Simulation summary

amorphous phase of InGaZnO₄ (3 K/ps quench), O atom (bonded to 2 In and 1 Zn; 2.85 Å from the defect) at interstitial H (charge -1; as a hydroxyl; nearest metals In at 2.5 Å, In at 2.5 Å, In at 2.7 Å, Zn at 2.8 Å and Zn at 2.8 Å) | LAK on r2SCAN geometries (remark: such values missed their lab check; a learned potential made the glass; it may ionize in a larger cell; metals trap two of the electrons, and in HSE06 such forms are almost never as stable as charge +1; includes a lasting rearrangement of the glass) | ¹⁷O NMR quadrupolar coupling parameter C_Q: 4.22 MHz